DFT results

crystal & space group & system & theory & electrons' deformation potential [eV] \\
\hline
caesium bismuthide & Fm3̄m, No. 225 & temperature: 300, bands: hse06, carriers: electrons, doping: 19 & strained cells' levels (r²SCAN, without spin-orbit coupling) & 2.7 \\